First-principles data

Q: What does r²SCAN give for the 13 non-hydroxyl O atoms (those within 4 Å of the defect) at interstitial H (charge -1; as a hydroxyl; nearest metals Zn at 2.4 Å, Zn at 2.4 Å, Zn at 2.5 Å, Zn at 2.6 Å and Ga at 2.7 Å) in amorphous Ga-Zn oxide (Ga:Zn = 1:1) (remark: not checked against measurements; a learned potential made the glass; metals trap two of the electrons; includes a lasting rearrangement of the glass; without the cell's charged background, about 0.2 eV higher per unit of positive charge)?
A: The mean initial-state O 1s binding-energy shift (relative to the same atoms without the defect) is -0.11 eV.

Q: What does r²SCAN with HSE06 band edges give for a vanadium dopant on an Al site in monoclinic YAl<sub>3</sub>N<sub>4</sub> (Cm, monoclinic) (ordered compound, not a random alloy, Wyckoff site 2a, 4 × N at d<sub>avg</sub> = 1.95 Å, Δμ<sub>i</sub> = 0 for every element i (relative to the pure element)) (remark: not checked against measurements)?
A: The formation energy with Fermi level in mid gap is 0.95 eV and the most stable charge with Fermi level in mid gap is 1 e.

Task: estimate the ωB97M-V//ωB97X-D3(BJ) result for the gas-phase silylation Hf(N(CH3)2)3Cp + SiH4 → Hf(N(CH3)2)3(SiH3) + CpH (remark: not checked against measurements).
Answer: reaction enthalpy at 298 K 169.6 kJ/mol, Gibbs energy of reaction at 100 °C and 1 bar 153.3 kJ/mol, Gibbs energy of reaction at 200 °C and 1 bar 149.3 kJ/mol, Gibbs energy of reaction at 300 °C and 1 bar 145.2 kJ/mol and Gibbs energy of reaction at 400 °C and 1 bar 141.3 kJ/mol

Task: estimate the r²SCAN-D4/SMD//B3LYP-D4 result for the aqueous cleavage of the Zr-O bond of Zr(OH)3-OZr(OH)3 (a cluster model of ZrO2) by HF2⁻ (no further explicit waters, etchant at 1 mol/L, a path on which the metal first binds the new group) (remark: this method missed its lab check; the metal has fewer neighbors than in many solids, so may react far more easily than its film; the metal may hold too few waters; with so few waters the barrier may be far off; ωB97M-V's barriers on metals are below measured ones; forms with a further bridge, which can be much lower, were left out).
Answer: Gibbs energy barrier at 25 °C (largest rise from the reactants or any minimum reached first) 61.5 kJ/mol and log10 of the Eyring rate per bond in s⁻¹ (25 °C, 1 mol/L of etchant) 2.0

Q: What does optB88-vdW//rev-vdW-DF2 give for the reaction Mo(CO)* → Mo* + CO* on Mo/Si-terminated tetragonal MoSi2(110) (remark: this method puts whole depositions too far uphill)?
A: The reaction energy (each species adsorbed separately) is -0.04 eV.

Task: estimate the r²SCAN+rVV10 result for a neutral S atom on N's site in hydrogen-terminated GaN(0001) surface (0.75 ML H coverage, 1.05 nm² surface cell) (remark: the polar slab has an unscreened field; the reference has a trapped carrier, so it depends on that one's depth).
Answer: mean length of the S atom's bonds to the host (in the second atomic layer) 2.31 Å, mean length of the S atom's bonds to the host (in the fourth atomic layer) 2.26 Å and mean length of the S atom's bonds to the host (in the sixth atomic layer) 2.25 Å

Task: estimate the LAK on r²SCAN geometries result for an O atom (bonded to 3 In and 1 Ga; 1.79 Å from the defect) at an O vacancy (charge +2; the missing O was bonded to 4 In; nearest metals In at 2.1 Å, In at 2.2 Å, In at 2.4 Å, In at 2.7 Å and In at 3.2 Å) in amorphous In-Ga oxide (In:Ga = 2:1) (remark: such values missed their lab check; a learned potential made the glass).
Answer: quadrupole coupling C_Q of ¹⁷O 2.13 MHz

Q: What does optB86b-vdW on r²SCAN geometries give for Bi diffusing by the vacancy mechanism in hexagonal Pd<sub>2</sub>Si (P-62m, hexagonal) (substituting for Pd, as a complex with a vacant Pd site) (remark: the same calculation in r2SCAN missed its lab check)?
A: The activation energy of diffusion at a fixed vacancy concentration is 0.78 eV.

Q: What does r²SCAN give for Ta on Hf's site next to interstitial H in monoclinic HfO2 (P21/c) (net spin 1 μB at charge +1 and 0 μB at charge 0, in a metastable form at charge +1) (remark: one charge is never the lowest (negative U); one vibration describes it poorly; such values missed their lab check)?
A: The Huang Rhys factor (charge +1, from the geometry of charge 0) is 21, the effective phonon energy (charge +1, along the +1/0 configuration coordinate) is 88 meV and the effective phonon energy (charge 0, along the +1/0 configuration coordinate) is 65 meV.

Q: What does rev-vdW-DF2 give for the band of the bend of OH bonded to Ga and In (mixed with the bend of NH bonded to C and Si; the lower in wavenumber of 2 such; one mode per cell) at the reacting site before the step O-SiH2(NHtBu)* + H2O → O-SiH2(OH)* + tBuNH2 (earlier: SiH2(NHtBu)2 binds at O-H and loses NHtBu as tBuNH2) on amorphous InGaZnO<sub>4</sub> with a surface OH density of 6.9 nm⁻² (in-plane cell area of 1.2 nm²) (remark: such values missed their lab check in r2SCAN+rVV10; one small patch, and a learned potential made the glass)?
A: The harmonic wavenumber is 669 cm-1.

Q: What does rev-vdW-DF2 give for the reaction HfH(Cp)* → Hf(Cp)* + H* on Hf/N-terminated HfN(100) (remark: this method missed its lab check)?
A: The activation barrier from the adsorbed reactant is 1.24 eV.

Task: estimate the r²SCAN result for cubic ZnS (F-43m) with Cl on 1.56% of the S sites (4.0×10²⁰ cm⁻³) (periodic array of neutral dopants, at the undoped r2SCAN lattice, no spin-orbit coupling) (remark: not checked against measurements).
Answer: band velocity relative to the undoped band's (corrected for the array's band folding, at the Fermi surface) 0.98, spectral weight kept by the unfolded band (at the Fermi surface) 94 %, share of the band on Cl (at the Fermi surface) 1.7 % and share of the band on the replaced atom before doping (at the Fermi surface) 0.9 %

Task: estimate the binary-encounter-Bethe (BEB) theory on G0W0 levels//ωB97X-D3(BJ) result for gaseous Cu(NEt2) (name: (diethylamido)copper) (remark: not checked against measurements).
Answer: electron-impact ionization rate coefficient (Maxwellian electrons, kT = 2 eV) 9.5e-16 m³/s, electron-impact ionization rate coefficient (Maxwellian electrons, kT = 3 eV) 5.5e-15 m³/s, electron-impact ionization rate coefficient (Maxwellian electrons, kT = 5 eV) 2.9e-14 m³/s and electron-impact ionization rate coefficient (Maxwellian electrons, kT = 10 eV) 1.4e-13 m³/s

Task: estimate the r²SCAN+rVV10 result for a surface Zr atom (bonded to 6 O, and to O of the adsorbate; 1.4 Å below the adsorbate-free surface's top heavy atom; one of 2 alike) beside intact adsorbed O3 on pristine (-111) facet of m-ZrO<sub>2</sub> (coverage 0.75 × 10¹⁴ cm⁻²).
Answer: shortest bond length Zr-O 2.02 Å, longest bond length Zr-O 2.33 Å and bond length Zr-O (to the adsorbate) 2.25 Å

Q: What does PBEsol (partly with r²SCAN force constants) + T-matrix and Boltzmann transport give for a Zr dopant on a Mg site (ZrMg) in MgO (1 × 10²⁰ cm⁻³ defects in the +1 charge state, 1 unpaired electron each, excluding scattering by free carriers) (remark: the same calculation in r2SCAN missed its lab check on dopants that give free carriers; leaves out scattering by the defect's spin or reorientation; sensitive to a small gap between the defect's levels)?
A: The lattice thermal conductivity at 300 K (with only the defect's mass change) is 44.8 W/(m K).

Q: What does CCSD(T)//ωB97X-D3(BJ) give for the gas-phase reaction of (η5-C5H5)In with HBr to form InBr and C5H6?
A: The reaction enthalpy at 298 K is -32.3 kJ/mol.

Task: estimate the RPBE on r²SCAN geometries result for the In PKA in cubic InP (F-43m, cubic) (4-fold coordinated by P, 144 atoms in the cell, 0 K, knock-on direction ≈3° from [111] and 3° from an outward bond vector, P atom 2.5 Å ahead and 0.1 Å off that line, one run with recoil energy 11.9 eV) (remark: not checked against measurements).
Answer: energy stored in the relaxed damage 6.99 eV

Q: What does LAK on r²SCAN geometries give for an O atom (bonded to 4 In; 3.51 Å from the defect) at an O vacancy holding two H (charge +2; as one H on metal and a hydroxyl; the missing O was bonded to 2 In and 2 Zn; nearest metals Zn at 2.2 Å, In at 2.2 Å, Zn at 2.3 Å, In at 2.6 Å and In at 2.9 Å) in amorphous In-Zn oxide (In:Zn = 2:1) (remark: such values missed their lab check; a learned potential made the glass; includes a lasting rearrangement of the glass)?
A: The quadrupole coupling C_Q of ¹⁷O is 1.74 MHz.

Q: What does HSE give for a F dopant on an O site neighboring a Ga monovacancy (FO–VGa) in beta-Ga<sub>2</sub>O<sub>3</sub> (C2/m, monoclinic) (charge 0, spin 1, on the Ga site with 4 O at a mean 1.84 Å and the O site with 3 Ga at a mean 1.91 Å, about C1 symmetry, nucleus: F with 2 Ga at 1.95 to 1.97 Å, part of the defect, 7.39 Å from the atom with the most spin)?
A: The net spin on the atom (in its Voronoi cell) is 0.001 electrons and the net p spin on the atom (in its PAW sphere) is 0.001 electrons.

Q: What does rev-vdW-DF2//r²SCAN+rVV10 give for the removal of one surface atom as Nb(g) on Nb(110) slab, initially bare, with F surface coverage of 4.3 atoms per square nanometre (surface area of 0.92 nm² per cell) (remark: not checked against measurements; an upper bound)?
A: The removal energy (at the easiest site found, with any ligands taken from the surface) is 8.31 eV.

Task: estimate the harmonic transition-state theory on optB88-vdW//rev-vdW-DF2 result for the reaction Al(Me-amd)Cl2* → AlCl2* + Me-amd* on Al/Cu-terminated θ-CuAl2(101) (Me-amd: N,N'-dimethylacetamidinate) (remark: the same calculation in rev-vdW-DF2 missed its lab check on barriers).
Answer: log10 of the forward rate constant in s⁻¹ (200 °C) 8.2, log10 of the forward rate constant in s⁻¹ (300 °C) 9.1, log10 of the forward rate constant in s⁻¹ (400 °C) 9.8 and log10 of the reaction probability per collision from the gas (300 °C) 0.0

Task: estimate the r²SCAN+rVV10 on rev-vdW-DF2 geometries result for an ordered monolayer of the phosphonic acid C10H6F17O3P (R-PO(OH)2 → RPO3H* + ½ H2, R = 1H,1H,2H,2H-perfluorodecyl) on clean Ti(0001) (areal density 3.37 nm⁻², 1-molecule supercell) (remark: this kind of calculation missed its lab check; r2SCAN+rVV10's magnetism here may be an artefact; such changes were mostly too negative; a packing with broken molecules is lower, so the layer may not last; without spin, though the layer may be magnetic).
Answer: change in work function on coating -1.34 eV

Q: What does r²SCAN+rVV10//rev-vdW-DF2 give for the reaction Ru(dmpd)2* + O* → Ru(CH3C(CH2)CHC(CH2)CH2)(dmpd)* + OH* on Ru(10-15) precovered with 5.9 O per nm² (1.69 nm² cell, dmpd: 2,4-dimethylpentadienyl) (remark: the same calculation in rev-vdW-DF2 missed its lab check on clean surfaces' barriers; the layer rearranges into a higher form than its reference, and a lower one may exist; the search may have missed a lower arrangement of the layer; it binds differently on the clean surface; the clean surface's cell may differ in width)?
A: The energy of the transition state less that on the clean surface, both relative to the gas is 1.99 eV.

Task: estimate the r²SCAN-D4/SMD//B3LYP-D4 result for the NH<sub>3</sub>-facilitated reaction of water with SiH<sub>3</sub>-H that breaks the Si–H bond in aqueous solution (3 additional explicit water molecules, 1 M etchant, associative mechanism) (remark: this method missed its lab check; the change with temperature is unreliable; rough, as its top isn't a saddle).
Answer: log10 of the Eyring rate per bond in s⁻¹ (80 °C, 1 mol/L of etchant) -0.7

Task: estimate the HSE result for Ga_Hf defect near the interface between amorphous HfO<sub>2</sub> and the amorphous InGaZn<sub>4</sub>O<sub>7</sub> beneath it (1.2 Å into the amorphous HfO2 from interface 2, at a site bonded to 6 O, Fermi level at the VBM of amorphous InGaZn4O7, against α-Ga and hcp Hf) (remark: one site in one model; a hybrid's energy for a metal is a doubtful reference; not checked against measurements).
Answer: formation energy (charge +1) 5.17 eV and formation energy (charge 0) 6.71 eV

Q: What does HSE give for a Sr dopant on a La site (SrLa) in hexagonal La<sub>2</sub>O<sub>3</sub> (P-3m1, trigonal) (remark: r2SCAN misplaces the host's 4f levels; the host's gap may be too narrow; not checked against measurements)?
A: The transition level above valence band (+2/+1) is 0.34 eV and the transition level below conduction band (+2/+1) is 4.89 eV.

Q: What does HSE06-D3(BJ) on r²SCAN+rVV10 geometries give for a bilayer of α-In2Se3-type In2S3 (fourfold side down) on α-In2Se3-type In2S3 (fourfold side up) in AcBbA AbBcA stacking (biaxial strain ε = +2%, site order: bottom to top, uppercase = anion) (remark: not checked against measurements; a layer's own planes slip at some shifts, so it may keep its form only by symmetry; sensitive to the layer spacing, which this method didn't relax)?
A: The energy relative to AcBbA BcCaB stacking is 144.11 meV per unit cell.

Task: estimate the r²SCAN+rVV10 result for β-Si<sub>3</sub>N<sub>4</sub>(10-10) with 4.5 NH<sub>2</sub> and 4.5 NH per nm², after adsorbing 4.5 HCl per nm² (surface area of 1.32 nm² per cell).
Answer: mean Bader charge before the modification (surface N bonded to 1 H of the added atoms) -1.57 e and mean Bader charge after the modification (surface N bonded to 1 H of the added atoms) -1.50 e

Q: What does DFT-LDA give for P21/c monoclinic Hf<sub>0.5</sub>Zr<sub>0.5</sub>O<sub>2</sub> with cation-site Sc (3.12%) and anion-site H (1.56%) (fully relaxed, single Zr<sub>16</sub>Hf<sub>15</sub>ScO<sub>63</sub>H SQS) (remark: not checked against measurements)?
A: The shortest edge of the pseudocubic cell is 5.070 Å, the middle edge of the pseudocubic cell is 5.155 Å and the longest edge of the pseudocubic cell is 5.229 Å.

Q: What does DFT-LDA give for Be-Ge co-doped wurtzite GaN with 4.17% Be and 4.17% Ge on the cation sites (no applied stress, one SQS realization with cell contents Ga<sub>44</sub>Be<sub>2</sub>Ge<sub>2</sub>N<sub>48</sub>, uniformly poled (one domain)) (remark: the same calculation in r2SCAN+rVV10 missed its lab check)?
A: The piezoelectric constant d33 is 2.6 pm/V, the piezoelectric constant d31 is -1.4 pm/V, the piezoelectric constant d15 is -3.1 pm/V and the piezoelectric constant d33,f of a clamped film (along c) is 1.89 pm/V.

Q: What does HSE06-D3(BJ)//r²SCAN+rVV10 give for the etch step (*Si)Ge(OH)3 + H2O(g) + H2O(g) → *SiH + Ge(OH)4(g) + H2O(g) (H2O breaking the last Ge-Si back bond, with a second H2O as the proton's relay; once the site has reacted with 2 H2O) on Si0.5Ge0.5(100)-(2×1), with one H on each dimer atom (at the Ge that starts bonded to O at 1.78, O at 1.79, O at 1.80 and Si at 2.40 Å, whose 2.40 Å bond breaks, 1.22 nm² cell) (remark: r2SCAN+rVV10 missed its lab check on barriers; one random arrangement of the alloy; the relay never takes the proton)?
A: The activation barrier (from the adsorbed state) is 2.04 eV and the transition-state energy (relative to the separated reactants) is 1.10 eV.

Q: What does r²SCAN give for S diffusion along the Σ7(321)[-111] STGB in fcc Rh (remark: this method missed its lab check)?
A: The activation energy including any defect formation (along [-111]) is 1.41 eV, the activation energy including any defect formation (along [1-45]) is 1.87 eV, the activation energy in the easiest direction minus the bulk's is -0.76 eV and the activation energy in the easiest direction minus the bulk's, plus the segregation energy is -2.31 eV.